Calculated properties

Compound; Symmetry; System; Functional; Remark; Defect formation enthalpy ΔHf [eV]
Mg3Zn3S4Te2; P3m1; neutral Mg vacancy (site 3 of 3), 36-atom cell, from the pure elements; mBEEF; doubtful: it includes the strain energy of another functional's geometry; 2.9
PtAgCuAl3; Pmm2; neutral Al vacancy (site 1 of 3), 24-atom cell, from the pure elements; r²SCAN; doubtful; 2.4
Cd4Mg2S3Se3; P3m1; neutral V_Cd (next to 4 Se), vs. pure elements, 48 atoms/cell; r²SCAN; -; 4.1
HfMnAs2; P-3m1; neutral C_i, vs. pure elements, 32 atoms/cell; r²SCAN; -; 2.3
Ga2Mg2S5; P-3m1; neutral V_Ga, vs. pure elements, 36 atoms/cell; MACE-MPA-0+D3(BJ) (machine-learned potential); -; 4.9
Zn3Cd2SSe4; R3m; neutral V_Cd (next to 4 Se), vs. pure elements, 30 atoms/cell; SevenNet-0 (machine-learned potential); -; 2.3
ZrPbK2Te4; P2/m; neutral V_Pb, vs. pure elements, 32 atoms/cell; OFR2; doubtful: it includes the strain energy of another functional's geometry; 2.6
Zn4Mg2S5Se; Cm; neutral V_S (site 1 of 5), vs. pure elements, 36 atoms/cell; MACE-MPA-0+D3(BJ) (machine-learned potential); -; 4.3
LaYSc2O6; Pmn21; neutral La vacancy, 40-atom cell, from the pure elements; r2SCAN+D3(BJ); -; 13.6
TaRbSBr4; C2; neutral Br_S, vs. pure elements, 28 atoms/cell; r²SCAN; doubtful: it includes the strain energy of another functional's geometry; 0.2
Ga2Cu2Ni2TiHf; P-4m2; neutral V_Hf, vs. pure elements, 32 atoms/cell; HSE06; doubtful: it includes the strain energy of another functional's geometry; 1.0
ordered Ba0.75Ca0.25Te; Cmmm; neutral Ca_Ba (site 2 of 2), vs. pure elements, 32 atoms/cell; SevenNet-l3i5 (machine-learned potential); -; 0.3